Within r²SCAN, the (010) surface of Mn7Cu2Ga3 (Immm) is found to have a surface energy of 1.38 J/m².

Within r²SCAN, AlOs2Ta(221) surface (Fm-3m) is found to have a surface energy of 3.53 J/m².

Within r²SCAN, the (100) surface of V2MoIn (Fm-3m) is found to have a surface energy of 2.08 J/m².

CdCl3I2(001) surface (P-1) was studied in r2SCAN+rVV10 (remark: may be polar), where its surface energy equals 0.19 J/m².

The (21-31) surface of AsF5 (arsenic(V) fluoride) (R32) was studied in r2SCAN+rVV10, where its surface energy equals 0.10 J/m².

Within r²SCAN, BFeMn(110) surface (Ima2) is found to have a surface energy of 2.39 J/m².

Within r2SCAN+rVV10, Fe7Ge(311) surface (Fm-3m) is found to have a surface energy of 2.53 J/m².

Within r2SCAN+rVV10, the (011) surface of InSn3Sb (Imma) (remark: perhaps lowered by a distortion) is found to have a surface energy of 0.68 J/m².

Within r²SCAN, the (111) surface of Ti3CrCo4Si4 (Pmc21) is found to have a surface energy of 2.36 J/m².

The (320) surface of ZnGeSb2 (Pna21) was studied in r2SCAN+rVV10, where its surface energy equals 0.67 J/m².

Within r²SCAN, NbSi(112) surface (Cmcm) is found to have a surface energy of 1.78 J/m².

α-manganese(II) molybdate(010) surface was studied in r²SCAN, where its surface energy equals 0.36 J/m².

Within GGA-PBEsol, the (102) surface of YFe2Ge2 (I4/mmm) is found to have a surface energy of 1.75 J/m².

Within r²SCAN, Fe3Lu2Ru(10-11) surface (P6_3/mmc) is found to have a surface energy of 1.94 J/m².

Within r2SCAN+rVV10, Fe8NbScZr2(02-21) surface (R3m) is found to have a surface energy of 2.74 J/m².

Al3CoCr4(104) surface (P4/mmm) was studied in r²SCAN, where its surface energy equals 2.16 J/m².

Within r²SCAN, Al2GaNi4(110) surface (I4/mmm) (without spin polarization) is found to have a surface energy of 1.62 J/m².

Within r2SCAN+rVV10, T2-Al2C2Mg(01-11) surface is found to have a surface energy of 1.78 J/m².

Ge2O6Tc(11-1) surface (Pnnm) was studied in r²SCAN, where its surface energy equals 1.48 J/m².

The (0001) surface of K3As (tripotassium arsenide) (P6_3/mmc) was studied in r2SCAN+rVV10, where its surface energy equals 0.28 J/m².

The (110) surface of LaCoSi2 (Cmcm) was studied in r²SCAN, where its surface energy equals 1.35 J/m².

BaCu2S2(111) surface (Pnma) was studied in r²SCAN, where its surface energy equals 0.60 J/m².

AsHgO3(20-21) surface (P-31m) was studied in r2SCAN+rVV10 (remark: perhaps lowered by a distortion), where its surface energy equals 0.71 J/m².

AlCuLa2O6(11-20) surface (R32) was studied in r²SCAN, where its surface energy equals 1.37 J/m².

Within r²SCAN, CuHfRbS3(011) surface (Cmcm) is found to have a surface energy of 0.48 J/m².

The (20-1) surface of TiO2 (titania) (C2/c) was studied in r²SCAN, where its surface energy equals 0.83 J/m². Experiment gives TiO2 (rutile, P42/mnm) a mean surface energy of 2.2 J/m² (anhydrous surface).

Within r²SCAN, La2Pb5Pd3(021) surface (Cmc2_1) is found to have a surface energy of 0.76 J/m².

The (110) surface of Cs8CrAs14O4 (C2) (no spin) was studied in r2SCAN+rVV10, where its surface energy equals 0.23 J/m².

Within r²SCAN, the (02-21) surface of Sc2SeS (R3m) is found to have a surface energy of 1.14 J/m².

The (11-22) surface of Li2O (lithia) (P6_3/mmc) was studied in r²SCAN (remark: perhaps lowered by a distortion), where its surface energy equals 0.19 J/m².

The (001) surface of Cu3FeIn2Te6 (P-4m2) was studied in r2SCAN+rVV10 (remark: may be polar), where its surface energy equals 0.84 J/m².

Within r2SCAN+U, Li2MnO8Sn3(10-11) surface (R-3m) is found to have a surface energy of 0.68 J/m².